Computed values

AlHg2AgTe4 [I-42m, #121]
functional: DFT-LDA
Voigt–Reuss–Hill shear modulus: 15.82 GPa
Hill-averaged Young's modulus: 43.22 GPa
C11: 67.47 GPa
C12: 47.95 GPa
C13: 47.24 GPa
C33: 64.71 GPa

Al4Pt2Rh [R-3m, #166]
functional: PET-OMat-S (machine-learned potential)
Voigt–Reuss–Hill shear modulus: 81.80 GPa
Hill-averaged Young's modulus: 209.3 GPa
C11: 272.2 GPa
C12: 108.3 GPa
C13: 100.5 GPa
C33: 262.4 GPa